[PBEsol] Sr3BaF8 (R-3m), (0001) plane strained biaxially by -0.5%: mean electron effective mass = 0.50 electron masses
[LDA] Hg2BrI (I4mm), (110) plane strained biaxially by +1%: mean electron effective mass = 0.23 electron masses